compound & space group & case & functional & result \\
\hline
Li2ThP2 & P-3m1 & T/K = 300 & r2SCAN & lattice thermal conductivity (a) 8.6 W/(m K); lattice thermal conductivity (b) 8.6 W/(m K); lattice thermal conductivity (c) 5.3 W/(m K) \\
NiGa2TeO6 & C2/c & T/K = 300 & r²SCAN+U & lattice thermal conductivity 7.7 W/(m K); isotopically pure lattice thermal conductivity 7.8 W/(m K); lattice thermal conductivity in 100 nm grains 4.8 W/(m K); lattice thermal diffusivity 2.9 mm²/s; isochoric heat capacity 2.67 MJ/(m³ K); heat capacity weighted anharmonic linewidth percent of frequency 1.8 \\
Zr3Fe2Si3 & Cmcm & - & r2SCAN & mean phonon frequency (Zr) 167 cm-1; mean phonon frequency (Fe) 213 cm-1; mean phonon frequency (Si) 323 cm-1 \\
LuV6Sn6 & P6/mmm & - & PBEsol+SOC & phonon energy below which half of the resistivity at 77 K lies 4.7 meV \\
Cd5(BO3)3Cl & Cm & - & r2SCAN & powder d 2.31 pm/V; largest d with pump and harmonic polarised alike 4.03 pm/V; Miller ratio 0.135 pm/V \\
Mg4IrCu & I422 & - & r2SCAN & resistivity at 300 K 19.0 μΩ cm \\
Ca3Ce2ZrN6 & C2/m & at 600 K & r2SCAN & frequency below which heat is carried in 100 nm grains (50%) 86 cm-1; frequency below which heat is carried in 100 nm grains (90%) 257 cm-1 \\
IrSbAs & P21/c & free holes & HSE06+SOC & Seebeck coefficient at 600 K (doping 1e+18 per cm³) 632 μV/K; Seebeck coefficient at 600 K (doping 1e+19 per cm³) 434 μV/K; Seebeck coefficient at 600 K (doping 1e+20 per cm³) 244 μV/K; Seebeck coefficient at 600 K (doping 1e+21 per cm³) 98 μV/K \\
FeB-type titanium monosilicide & - & 2p core orbital of titanium, reference: titanium, in space group 194 & r2SCAN & binding energy from the Fermi level 453.92 eV; binding energy shift 0.12 eV; initial state part of the shift 0.01 eV; screening part of the shift 0.10 eV \\
α-pentatantalum trisilicide & I4/mcm & - & PBEsol+SOC & plasma energy 2.0 eV; root mean square Fermi speed 0.25 ×10⁶ m/s; coupling weighted logarithmic mean phonon energy 17 meV; coupling weighted root mean square phonon energy 21 meV; lambda times mean square phonon energy 150 meV²; phonon energy below which half of lambda lies 16 meV \\
ZnAl2Te2Se2 & P1 & - & r²SCAN and r²SCAN+rVV10 & highest polar longitudinal frequency 375 cm-1 \\
Zr2TiPd4Sb4 & I-42m & T/K = 600 & r2SCAN & frequency below which heat is carried in 100 nm grains (50%) 55 cm-1; frequency below which heat is carried in 100 nm grains (90%) 105 cm-1 \\
BaCuScS3 & Cmcm & T/K = 600 & r2SCAN & cubic forces at classical thermal displacements percent of harmonic 29; four phonon percent of heat carrying phonons scattering 15; tunnelling percent of conductivity 14 \\
NiTi4S8 & C2/m & - & r2SCAN & rms displacement along one axis at 298 K (Ni) 0.095 Å; rms displacement along one axis at 298 K (Ti) 0.087 Å; rms displacement along one axis at 298 K (S) 0.079 Å \\
Al3CrS6 & R3 & - & r²SCAN and HSE06 & electronic permittivity 6.55; ionic permittivity 6.75; refractive index 2.56; birefringence 0.149; reflectance below the gap 0.192; electronic polarisability 27.4 Å³ per formula unit \\
lithium propionate & P21/c & - & r²SCAN and r²SCAN+rVV10 & electronic permittivity 2.27; ionic permittivity 0.93; refractive index 1.51; birefringence 0.083; reflectance below the gap 0.041; electronic polarisability 6.93 Å³ per formula unit \\